First-principles data

We ran PBEsol on HSE06 geometries on interstitial H (charge -1; 4.2 Å into the monoclinic HfO2 from the interface; nearest its centre are H at 0.0 Å, Hf at 2.1 Å and Hf at 2.1 Å) in a stack of m-phase HfO2(001) on an amorphous SiO2 layer (remark: atoms' shifts narrowly missed their lab check; one small model of the interface) and found that its defect-induced Hf 4f XPS binding energy shift in the initial-state approximation for the one atom of the lower-valued of 2 types located 2.1 Å from the center of the defect is -0.04 eV, its defect-induced Hf 4f BE shift without final-state effects (one atom 2.1 Å from the defect center, higher signed value of the 2 site types there) is 0.20 eV, its initial-state O 1s XPS shift produced by the defect at a single atomic site 2.2 Å from its center is -0.06 eV, its defect-induced initial-state O 1s binding-energy shift averaged over 2 atoms 2.3 Å from the defect center is -0.21 eV, its defect-induced O 1s XPS binding energy shift in the initial-state approximation for the one atom of the lower-valued of 2 types located 2.6 Å from the center of the defect is -0.20 eV and its defect-induced O 1s BE shift without final-state effects (one atom 2.6 Å from the defect center, higher signed value of the 2 site types there) is -0.14 eV.
We ran PBEsol on HSE06 geometries on an O vacancy (charge +1; spin moment 1 μB; 2.7 Å into the amorphous HfO2 from the SiO2/HfO2 interface nearest the channel's upper face; nearest its centre are Hf at 2.1 Å, Hf at 2.2 Å and O at 2.2 Å) in a stack of HfO2-on-SiO2 dielectric stack on the (001) surface of silicon (remark: atoms' shifts narrowly missed their lab check; one small model of the interface) and found that its initial-state Hf 4f XPS shift produced by the defect at a single atomic site 2.1 Å from its center is 0.26 eV, its initial-state Hf 4f XPS shift produced by the defect at a single atomic site 2.2 Å from its center is 0.32 eV, its initial-state O 1s XPS shift produced by the defect at a single atomic site 2.2 Å from its center is 0.66 eV, its initial-state Hf 4f XPS shift produced by the defect at a single atomic site 2.3 Å from its center is 0.09 eV, its initial-state O 1s XPS shift produced by the defect at a single atomic site 2.4 Å from its center is 0.36 eV and its initial-state O 1s XPS shift produced by the defect at a single atomic site 2.6 Å from its center is 0.30 eV.
We ran PBEsol on HSE06 geometries on an O vacancy (charge +2; 5.1 Å into the amorphous HfO2 from the interface; nearest its centre are Hf at 2.4 Å, O at 2.4 Å and O at 2.5 Å) in a stack of bilayer of a-HfO2 on top of a-Al2O3 (remark: atoms' shifts narrowly missed their lab check; one small model of the interface; includes a wider rearrangement of the stack) and found that its initial-state Hf 4f XPS shift produced by the defect at a single atomic site 2.4 Å from its center is 0.44 eV, its initial-state O 1s XPS shift produced by the defect at a single atomic site 2.4 Å from its center is 0.46 eV, its initial-state O 1s XPS shift produced by the defect at a single atomic site 2.5 Å from its center is 0.40 eV, its initial-state O 1s XPS shift produced by the defect at a single atomic site 2.6 Å from its center is 0.46 eV, its initial-state O 1s XPS shift produced by the defect at a single atomic site 2.7 Å from its center is 0.42 eV and its defect-induced Hf 4f XPS binding energy shift in the initial-state approximation for the one atom of the lower-valued of 2 types located 2.7 Å from the center of the defect is 0.08 eV.